First-principles data

Compound; Case; Method; Remark; Minimum principal strain of the electrode matched to the film (tensile positive) [%]; Maximum principal strain of the electrode matched to the film (tensile positive) [%]
wurtzite AlN(0001) thin-film capacitor with its top and bottom Pt(111) electrodes shorted together; 8 cation planes thick, fcc Pt strained to fit the film, single domain; r²SCAN+rVV10; not checked against measurements; -3.5; -3.5